{"formula": "dried amorphous SiO2 surface exposing strained Si sites (free OH density 1.4 nm⁻²)", "case": "reaction Mo(PhEt)2 → Mo(PhEt)* + PhEt (with further changes of bonds; Mo(PhEt)2 = bis(ethylbenzene)molybdenum), cell footprint 1.45 nm²", "xc": "rev-vdW-DF2//r²SCAN+rVV10", "remark": "r2SCAN+rVV10 missed its lab check on barriers; a lower path may exist; a spin crossing wasn't calculated; one patch of a glass that a learned potential made; other bonds change too; the path was followed in a higher electronic state; the saddle may be that of another motion; the slab has a lower form", "activation barrier (from the adsorbed state) [eV]": 1.20, "transition-state energy (relative to the separated reactants) [eV]": 0.24}